## AlClI<sub>2</sub>(ads) → AlClI(ads) + I(ads) on Al/Cu-terminated θ-CuAl<sub>2</sub>(101)
rev-vdW-DF2 results
remark: this method missed its lab check
intrinsic activation energy of the surface step, from the adsorbed reactant: 0.01 eV
apparent activation barrier, referenced to the gas-phase reactant: -1.86 eV

## dissociation of adsorbed (CH<sub>3</sub>)<sub>3</sub>CNH<sub>2</sub> into adsorbed CH<sub>3</sub>C(CH<sub>2</sub>)(CH<sub>3</sub>)NH<sub>2</sub> and H on F-precovered Mo(110) (10.7 F atoms per nm²), 1.12 nm² of surface per periodic cell
r2SCAN+rVV10//rev-vdW-DF2 results
remark: the same calculation in rev-vdW-DF2 missed its lab check on clean surfaces' barriers; the layer rearranges into a higher form than its reference, and a lower one may exist; the layer has a lower arrangement that the search missed
intrinsic activation energy of the surface step, from the adsorbed reactant: 0.79 eV

## reaction Ir(C2H4)2(Cp)* → Ir(cyclo[CCHCHCHCH])(C2H4)2* + H* on Ir(111) precovered with 3.7 NH per nm², 1.61 nm² of surface per periodic cell
r2SCAN+rVV10//rev-vdW-DF2 results
remark: the same calculation in rev-vdW-DF2 missed its lab check on clean surfaces' barriers; the layer has a lower arrangement that the search missed; the layer rearranges into a lower form than its reference; the search may have missed a lower arrangement of the layer
intrinsic activation energy of the surface step, from the adsorbed reactant: 0.24 eV

## reaction Ru(CH3)Cp(CO)2* → Ru(CH3)Cp(CO)* + CO* on Ru(0001) precovered with 7.5 CO per nm², 1.59 nm² of surface per periodic cell
RPBE//rev-vdW-DF2 results
remark: the reactant is unbound in this method, so this means little
intrinsic activation energy of the surface step, from the adsorbed reactant: 0.27 eV

## reaction Rh(cod)(Cp)* → Rh(Cp)* + cod* on Rh(111) precovered with 7.6 CO per nm², 1.57 nm² cell, cod: 1,5-cyclooctadiene
RPBE//rev-vdW-DF2 results
remark: the barrier may be too high, as the path starts above the reactants' lowest state; DFT didn't follow the whole path; the reactant is unbound in this method, so this means little
intrinsic activation energy of the surface step, from the adsorbed reactant: 3.17 eV

## dissociation of adsorbed CH<sub>3</sub>CHCH into CH<sub>3</sub>CCH* and H* on Al-terminated NiAl(100)
r2SCAN+rVV10//rev-vdW-DF2 results
remark: the same calculation in rev-vdW-DF2 missed its lab check
intrinsic activation energy of the surface step, from the adsorbed reactant: 0.37 eV